silver gallium telluride in P-4m2, No. 115, temperature: 300 K
functional: r2SCAN+rVV10
lattice thermal conductivity within one 100 nm grain (a): 1.9 W/(m K)
lattice thermal conductivity within one 100 nm grain (b): 1.9 W/(m K)
lattice thermal conductivity within one 100 nm grain (c): 1.0 W/(m K)

Al1 F6 Ga1 in R-3, No. 148, temperature: 300 K
functional: r²SCAN
lattice thermal conductivity within one 100 nm grain (a): 8.2 W/(m K)
lattice thermal conductivity within one 100 nm grain (b): 8.2 W/(m K)
lattice thermal conductivity within one 100 nm grain (c): 11 W/(m K)

N3 Nb1 Sr2 in C2/c, No. 15, temperature: 300 K
functional: r²SCAN
lattice thermal conductivity within one 100 nm grain (a): 2.0 W/(m K)
lattice thermal conductivity within one 100 nm grain (b): 1.7 W/(m K)
lattice thermal conductivity within one 100 nm grain (c): 1.7 W/(m K)

Ag2 Al1 F5 in Immm, No. 71, temperature: 300 K
functional: r²SCAN
lattice thermal conductivity within one 100 nm grain (a): 3.4 W/(m K)
lattice thermal conductivity within one 100 nm grain (b): 1.8 W/(m K)
lattice thermal conductivity within one 100 nm grain (c): 1.1 W/(m K)

Ga1 Sc1 Se5 Sr2 in Cmc21, No. 36, temperature: 300 K
functional: r2SCAN+rVV10
lattice thermal conductivity within one 100 nm grain (a): 3.0 W/(m K)
lattice thermal conductivity within one 100 nm grain (b): 0.77 W/(m K)
lattice thermal conductivity within one 100 nm grain (c): 1.1 W/(m K)

Al1 Ga1 Se6 Zn3 in R3, No. 146, temperature: 300 K
functional: r²SCAN
lattice thermal conductivity within one 100 nm grain (a): 2.6 W/(m K)
lattice thermal conductivity within one 100 nm grain (b): 2.6 W/(m K)
lattice thermal conductivity within one 100 nm grain (c): 3.0 W/(m K)

TbMoB4 in Pbam, at 600 K
functional: r²SCAN
lattice thermal conductivity within one 100 nm grain (a): 7.1 W/(m K)
lattice thermal conductivity within one 100 nm grain (b): 6.5 W/(m K)
lattice thermal conductivity within one 100 nm grain (c): 7.3 W/(m K)

Bi2 Se2 Te1 in R3m, No. 160, temperature: 300 K
functional: r2SCAN+rVV10
lattice thermal conductivity within one 100 nm grain (a): 1.6 W/(m K)
lattice thermal conductivity within one 100 nm grain (b): 1.6 W/(m K)
lattice thermal conductivity within one 100 nm grain (c): 0.33 W/(m K)

As4 Ge1 Sn1 Zn2 in I-4, No. 82, temperature: 300 K
functional: r²SCAN
lattice thermal conductivity within one 100 nm grain (a): 6.4 W/(m K)
lattice thermal conductivity within one 100 nm grain (b): 6.4 W/(m K)
lattice thermal conductivity within one 100 nm grain (c): 6.0 W/(m K)

O6 Pt1 Te1 Zn1 in P-31c, No. 163, temperature: 300 K
functional: r²SCAN
lattice thermal conductivity within one 100 nm grain (a): 7.4 W/(m K)
lattice thermal conductivity within one 100 nm grain (b): 7.4 W/(m K)
lattice thermal conductivity within one 100 nm grain (c): 3.9 W/(m K)

Co1 Cr1 Fe1 O4 in Imma, No. 74, temperature: 600 K
functional: r2SCAN+U
lattice thermal conductivity within one 100 nm grain (a): 6.8 W/(m K)
lattice thermal conductivity within one 100 nm grain (b): 8.9 W/(m K)
lattice thermal conductivity within one 100 nm grain (c): 6.8 W/(m K)

orthorhombic dicalcium germanide, temperature: 600 K
functional: r²SCAN
lattice thermal conductivity within one 100 nm grain (a): 0.90 W/(m K)
lattice thermal conductivity within one 100 nm grain (b): 0.97 W/(m K)
lattice thermal conductivity within one 100 nm grain (c): 0.88 W/(m K)

Cs4 Ga2 Se5 in P-1, No. 2, temperature: 300 K
functional: r2SCAN+rVV10
lattice thermal conductivity within one 100 nm grain (a): 0.25 W/(m K)
lattice thermal conductivity within one 100 nm grain (b): 0.40 W/(m K)
lattice thermal conductivity within one 100 nm grain (c): 0.35 W/(m K)

Y2Ti4O11 in C2/c, at 300 K
functional: r²SCAN
lattice thermal conductivity within one 100 nm grain (a): 1.7 W/(m K)
lattice thermal conductivity within one 100 nm grain (b): 2.6 W/(m K)
lattice thermal conductivity within one 100 nm grain (c): 2.1 W/(m K)

Ba2 N3 W1 in P-1, No. 2, temperature: 300 K
functional: r²SCAN
lattice thermal conductivity within one 100 nm grain (a): 1.7 W/(m K)
lattice thermal conductivity within one 100 nm grain (b): 1.8 W/(m K)
lattice thermal conductivity within one 100 nm grain (c): 2.1 W/(m K)

sodium lutetium sulfide in R-3m, No. 166, temperature: 300 K
functional: r²SCAN
lattice thermal conductivity within one 100 nm grain (a): 4.3 W/(m K)
lattice thermal conductivity within one 100 nm grain (b): 4.3 W/(m K)
lattice thermal conductivity within one 100 nm grain (c): 1.1 W/(m K)